Simulation summary

r2SCAN+rVV10 run on WNbS4 (space group #10) finished: refractive index at 193 nm = 2.403, extinction coefficient at 193 nm = 2.161
revTPSS run on Y3Mg2 (space group #123), at 3 GPa (remark: doubtful) finished: refractive index at 193 nm = 1.229
GGA-PBEsol run on SbRuO3 (space group #221) finished: refractive index at 193 nm = 1.603, extinction coefficient at 193 nm = 2.106
r²SCAN run on K2CuAgHf2Te6 (space group Amm2) (remark: doubtful: two programs disagree under PBEsol) finished: refractive index at 193 nm = 1.929
GGA-PBEsol run on PtRh2Mg6 (space group #164), +2% biaxial strain in the (0001) plane (remark: doubtful: two programs disagree under PBEsol) finished: refractive index at 193 nm = 0.949
GGA-PBEsol run on RuNiAu5Al (space group Pmm2) (remark: doubtful: two programs disagree under PBEsol) finished: refractive index at 193 nm = 1.562
GGA-PBEsol run on AlLiS2 (space group #160) finished: refractive index at 193 nm = 2.594, extinction coefficient at 193 nm = 2.060, long-wavelength refractive index (mean over directions) = 2.307, birefringence (extraordinary less ordinary index) = -0.279
GGA-PBEsol run on BeZn3TeS3 (space group Amm2) finished: refractive index at 193 nm = 2.145, extinction coefficient at 193 nm = 2.397, long-wavelength refractive index (mean over directions) = 2.571
GGA-PBEsol run on Mg4PtPd2Ag (space group R-3m) (remark: doubtful: two programs disagree under PBEsol) finished: refractive index at 193 nm = 1.026
GGA-PBEsol run on In4AgTa5 (space group #123), at 8 GPa finished: refractive index at 193 nm = 1.913, extinction coefficient at 193 nm = 2.518
GGA-PBEsol run on CaZrPb2O6 (space group F-43m) finished: refractive index at 193 nm = 2.116, extinction coefficient at 193 nm = 1.668, long-wavelength refractive index (mean over directions) = 2.431, birefringence (extraordinary less ordinary index) = 0.000
GGA-PBEsol run on In3Ga3NSb5 (space group Pmm2) (remark: doubtful) finished: refractive index at 193 nm = 0.632
r²SCAN run on orthorhombic CV2, at 10 GPa finished: refractive index at 193 nm = 2.102, extinction coefficient at 193 nm = 2.651
r²SCAN run on HfCa2GeO6 (space group #87) (remark: doubtful: two programs disagree under PBEsol) finished: refractive index at 193 nm = 3.057, extinction coefficient at 193 nm = 0.713
GGA-PBEsol run on CuPt6Zr (space group #123), at 16 GPa (remark: doubtful: two programs disagree under PBEsol) finished: refractive index at 193 nm = 1.287
GGA-PBEsol run on FeYb2H6 (space group #225) finished: refractive index at 193 nm = 1.974, extinction coefficient at 193 nm = 1.219, long-wavelength refractive index (mean over directions) = 2.256, birefringence (extraordinary less ordinary index) = 0.000